Calculated properties

When Na7PbLi8S8 in C2/m (close pair) is calculated with PBEsol0 (remark: doubtful: it includes the strain energy of another functional's geometry), the energy change ΔE on forming the pair from isolated defects is -1.097 eV.
We ran DFT (r2SCAN) on ScSe in P6₃/mmc and found that its density of electronic states g(E) within roughly 0.4 eV on either side of the Fermi level is 0.632 states/eV per atom.